First-principles data

| formula | case | functional | ECN(Sr) | average bond distance of Sr to its bonded neighbors [Å] | ECN(Hf) | average bond distance of Hf to its bonded neighbors [Å] | ECN(Zr) | average bond distance of Zr to its bonded neighbors [Å] |
|---|---|---|---|---|---|---|---|---|
| vacancy-compensated Sr-doped Hf₀.₅Zr₀.₅O₂ in the antipolar Pbca structure, 3.12% Sr on cation sites, 1.56% V_O on O sites | epitaxially strained to the (001) plane of the polar phase at 0% biaxial strain, in its own lowest-energy orientation, single Zr₁₆Hf₁₅SrO₆₃ SQS | r²SCAN+rVV10 | 6.4 | 2.464 | 6.7 | 2.130 | 6.7 | 2.148 |